HSE06 run on post-perovskite NaCoF3 finished: cell length a = 3.058 Å, lattice constant b = 10.21 Å, lattice constant c = 7.450 Å, ρ_calc = 3.966 g/cm^3, mean NN distance = 2.097 Å, shortest interatomic distance = 2.026 Å
HSE06 run on Ti2VGe2 (P4/mbm) (remark: doubtful: it includes the strain energy of another functional's geometry) finished: E_form = -0.64 eV per atom
r2SCAN+rVV10 run on PdNi3Ga3Al (R3), neutral Ni-on-Al antisite, 32-atom cell finished: DOS near EF (about ±0.4 eV) = 0.472 states/eV per atom
r2SCAN run on Sc4Ag2MgCu (Amm2) finished: DOS near EF (about ±0.4 eV) = 0.794 states/eV per atom